DFT (LDA) run on Zr3PtRh2Zn3 (P-62m, hexagonal) finished: energy of formation = -0.71 eV per atom
r2SCAN+SOC run on LaLi5F8 (I-4m2) finished: energy of formation = -3.44 eV per atom
rSCAN run on TaSi2C3 (Imm2) (remark: doubtful: it includes the strain energy of another functional's geometry) finished: energy of formation = -0.01 eV per atom
HSE06+D3(BJ) run on ordered WS0.75Se1.25 (P3m1, trigonal) finished: energy of formation = -0.77 eV per atom
DFT-HSE06 run on AgCuGa2O4 (P-6m2, hexagonal) finished: energy of formation = -1.36 eV per atom
PET-OMat-S (machine-learned potential) run on GeSiCSn (R3m) finished: energy of formation = 0.36 eV per atom
HSE06+D3(BJ) run on In3GaTe4I4 (P1) finished: energy of formation = -0.62 eV per atom
PBEsol+D3(BJ) run on SnGe3Se8 (C2) (remark: doubtful: it includes the strain energy of another functional's geometry) finished: energy of formation = -0.19 eV per atom
TPSS run on γ-GeSe (P63mc) (remark: doubtful: it includes the strain energy of another functional's geometry) finished: energy of formation = -0.28 eV per atom [experiment: GeSe (Pnma): formation enthalpy -50.3 kJ/mol (298.15 K, fluorine combustion calorimetry)]
AM05 run on Lu3RhNi2 (P4/mmm) (remark: doubtful: it includes the strain energy of another functional's geometry) finished: energy of formation = -0.56 eV per atom
DFT-PBEsol run on HfSiGe2O8 (Pmmm) finished: energy of formation = -2.30 eV per atom
DFT-PBEsol run on RbK4AuSb2 (R-3m, rhombohedral) finished: energy of formation = -0.46 eV per atom